First-principles data

Crystal & Symmetry & System & Method & Remark & Hole eff. mass (directional harmonic avg.) [mₑ] \\
\hline
monoclinic Ga4P3F3 & No. 8 & - & WC & doubtful: the cells may differ in a second way, such as a distortion that only some of them made, so their differences needn't come from the stated change & 0.299 \\
cubic Na3P & No. 221 & - & TASK & - & 1.845 \\
monoclinic NiN4H6O4 & No. 12 & at a pressure of 6 GPa & DFT-LDA & doubtful & 7.000 \\
monoclinic Sn2Ge2SeTe3 & No. 6 & ε_[010] = +1.6%, uniaxial & rev-vdW-DF2 & doubtful: the gap is so narrow that the bands may be inverted & 0.224 \\